* amorphous SiO2 with 2.1 OSiMe3 and 2.1 OH groups per nm², one impact of a neutral 50 eV Ar atom, perpendicular incidence, path 1.65 Å from H lying 1.5 Å above the top and 0.92 Å from O lying 1.2 Å below the top, slab temperature 0 K, at the time of largest force on the projectile: RPBE on r2SCAN geometries (remark: not checked against measurements; one trajectory, not a mean; a learned potential made the glass) potential energy referenced to the undisturbed surface and a distant projectile 12.31 eV
* Si(100)-(2×1), with one Cl on each dimer atom, after 6.8 exchanges per nm² of Cl for F, one impact of a neutral 25 eV Ar atom, incident along the normal, aimed at a point 0.1 Å from the highest Si atom, on a line that passes 0.59 Å from F 1.5 Å above the top and 0.10 Å from Si at the top, slab at 0 K, at the moment of the greatest force on the projectile: PBEsol on r2SCAN geometries (remark: not checked against measurements; one trajectory, not a mean) potential energy referenced to the undisturbed surface and a distant projectile 8.01 eV